Calculated properties

1. In4As3Sb (R3m), -1% biaxial strain in the (0001) plane: N12 lowest q = 0 optical phonon frequency ν_opt (minus sign if imaginary) 31.80 cm⁻¹
2. Mg3Cu3In (R-3m): PBEsol bulk modulus B 70 GPa
3. Pb2O3 (P21/c), +2% uniaxial strain along [100]: r2SCAN+rVV10 calculated lowest direct bandgap 1.534 eV
4. GeSi4C5 (Cm): HISS+SOC calculated band gap 0.00 eV